Computed values

Compound  Symmetry  Functional  Volumetric mass density [g/cc]  ΔE vs. competing phases [meV/atom]  E_coh [eV per atom]
Mo16Ti4AlSe12S20  P-43m  DFT (r2SCAN)  5.34  97  4.69